Li4TeO5 (space group I4/m), partner: Ag(001), face: (0 0 1) / r²SCAN+rVV10 / Wad on Ag(001) (r²SCAN+rVV10): 1.02 J/m²
GaHfN3Zn (space group Cc), partner: Ag(001) / r²SCAN+rVV10 / Wad on Ag(001) (r²SCAN+rVV10): 1.59 J/m² / wetting ratio with the silver (001) surface calculated using r2SCAN with the rVV10 van der Waals correction: 0.62 / r2SCAN+rVV10 interfacial energy with Ag(001): 1.58 J/m²